CaZn(CO3)2 in P-4n2
functional: PBEsol, at the ground state's structure
estimated depth of the Ce³⁺ 5d level below the conduction band edge: 0.80 eV

ordered Sr0.25Ca0.75Lu2O4 in Pmn2_1
functional: r2SCAN+U, at the ground state's structure
estimated depth of the Ce³⁺ 5d level below the conduction band edge: 0.82 eV

lanthanum zirconium oxide La2ZrO5 in Pnma
functional: PBEsol, at the ground state's structure
estimated depth of the Ce³⁺ 5d level below the conduction band edge: 0.47 eV

gadolinium aluminum oxide GdAlO3 in Ia-3
functional: PBEsol, at the ground state's structure
estimated depth of the Ce³⁺ 5d level below the conduction band edge: 0.53 eV

lithium strontium oxide Li2SrO2 in Pnma
functional: r2SCAN+U, at the ground state's structure
estimated depth of the Ce³⁺ 5d level below the conduction band edge: 1.11 eV

LiGd2SiB3O10 in P2_1
functional: r2SCAN+U, at the ground state's structure
estimated depth of the Ce³⁺ 5d level below the conduction band edge: 0.82 eV

calcium aluminum oxide CaAl2O4 in P2_1/c
functional: r2SCAN+U, at the ground state's structure
estimated depth of the Ce³⁺ 5d level below the conduction band edge: 0.67 eV

calcium lutetium oxide CaLu2O4 in Pnma
functional: PBEsol, at the ground state's structure
estimated depth of the Ce³⁺ 5d level below the conduction band edge: 0.73 eV

sodium gadolinium iodide NaGdI4 in P2/c
functional: PBEsol, at the ground state's structure
estimated depth of the Ce³⁺ 5d level below the conduction band edge: 0.90 eV

SrSiN2 in P2_1/c
functional: PBEsol, at the ground state's structure
estimated depth of the Ce³⁺ 5d level below the conduction band edge: 0.82 eV

potassium gadolinium oxide KGdO2 in R-3m
functional: r2SCAN+U, at the ground state's structure
estimated depth of the Ce³⁺ 5d level below the conduction band edge: 0.19 eV

Li10SrLa4Al4SiO20 in Cm
functional: PBEsol, at the ground state's structure
estimated depth of the Ce³⁺ 5d level below the conduction band edge: 0.88 eV